Computed values

[rev-vdW-DF2] SiS2 in C2/c: G_VRH = 7.66 GPa, polycrystalline Young's modulus (Hill) = 19.98 GPa, Voigt-Reuss-Hill Poisson ratio ν_VRH = 0.305
[PET-MAD-S 1.6 (machine-learned potential)] Tl₅BiTe₄ in C2/m: G_VRH = 6.04 GPa, polycrystalline Young's modulus (Hill) = 16.51 GPa, Voigt-Reuss-Hill Poisson ratio ν_VRH = 0.366, longitudinal wave speed cL in a polycrystal = 1.914 km s⁻¹, polycrystalline transverse sound velocity = 0.879 km s⁻¹, Debye temperature derived from elastic moduli = 88.52 K
[PET-MAD-S 1.6 (machine-learned potential)] Ti₂PtSi₂ in P4/mbm: G_VRH = 93.49 GPa, polycrystalline Young's modulus (Hill) = 233.6 GPa, C11 = 320.0 GPa, C12 = 94.19 GPa, C13 = 113.5 GPa, C33 = 171.4 GPa
[MACE-MPA-0 (machine-learned potential)] ScZr3Ru4 in R-3m: G_VRH = 84.28 GPa, polycrystalline Young's modulus (Hill) = 218.6 GPa, C11 = 286.2 GPa, C12 = 115.6 GPa, C13 = 137.3 GPa, C33 = 262.4 GPa
[rVV10] PoHgSe₂ in C2/m: G_VRH = 15.20 GPa, polycrystalline Young's modulus (Hill) = 39.30 GPa, Voigt-Reuss-Hill Poisson ratio ν_VRH = 0.293
[MACE-MPA-0 (machine-learned potential)] Fe₂PtNi₂ in P4mm: G_VRH = 73.90 GPa, polycrystalline Young's modulus (Hill) = 196.2 GPa, C11 = 316.5 GPa, C12 = 78.26 GPa, C13 = 164.1 GPa, C33 = 262.5 GPa
[HSE06] MgCdZn₄S₂Se₄ in P1: G_VRH = 25.37 GPa, polycrystalline Young's modulus (Hill) = 66.82 GPa, mixing energy relative to MgZn₂SSe₂ and CdZn₂SSe₂ in the Cm structure = 0.164 meV per atom, Voigt-Reuss-Hill Poisson ratio ν_VRH = 0.317, longitudinal wave speed cL in a polycrystal = 4.537 km s⁻¹, polycrystalline transverse sound velocity = 2.348 km s⁻¹
[HSE06] RbLi₂AcBi₂ in C2/m: G_VRH = 18.06 GPa, polycrystalline Young's modulus (Hill) = 42.84 GPa, Voigt-Reuss-Hill Poisson ratio ν_VRH = 0.186, longitudinal wave speed cL in a polycrystal = 2.764 km s⁻¹, polycrystalline transverse sound velocity = 1.717 km s⁻¹, Debye temperature derived from elastic moduli = 174.6 K
[MACE-MPA-0 (machine-learned potential)] La2Mn4RhB4 in Fmmm: G_VRH = 48.59 GPa, polycrystalline Young's modulus (Hill) = 129.0 GPa, maximum phonon frequency at Γ (simulation cell) = 586.5 cm^-1, mixing energy relative to La₂Mn₅B₄ and La₂Rh₅B₄ in the Fmmm structure = 18.1 meV per atom, Voigt-Reuss-Hill Poisson ratio ν_VRH = 0.327, longitudinal wave speed cL in a polycrystal = 5.100 km s⁻¹
[MACE-MPA-0 (machine-learned potential)] U₄Ir₄GaSn in P4/m: G_VRH = 36.37 GPa, polycrystalline Young's modulus (Hill) = 100.7 GPa, maximum phonon frequency at Γ (simulation cell) = 142.8 cm^-1, mixing energy relative to U₂Ir₂Sn and U₂Ir₂Ga in the P4/mbm structure = -2.745 meV per atom, Voigt-Reuss-Hill Poisson ratio ν_VRH = 0.384, longitudinal wave speed cL in a polycrystal = 3.537 km s⁻¹
[PET-OMAD-S (machine-learned potential)] BeNaAgSnSe4 in I-4: G_VRH = 12.94 GPa, polycrystalline Young's modulus (Hill) = 35.50 GPa, maximum phonon frequency at Γ (simulation cell) = 504.1 cm^-1, mixing energy relative to BeAg₂SnSe₄ and BeNa₂SnSe₄ in the I4̄2m structure = 8.211 meV per atom, Voigt-Reuss-Hill Poisson ratio ν_VRH = 0.372
[PET-OMat-S (machine-learned potential)] MgZn₃C₄N₈ in C2: G_VRH = 20.34 GPa, polycrystalline Young's modulus (Hill) = 55.40 GPa, maximum phonon frequency at Γ (simulation cell) = 2111 cm^-1, mixing energy relative to ZnCN₂ and MgCN₂ in the I4̄2d structure = 0.836 meV per atom, Voigt-Reuss-Hill Poisson ratio ν_VRH = 0.362, longitudinal wave speed cL in a polycrystal = 5.732 km s⁻¹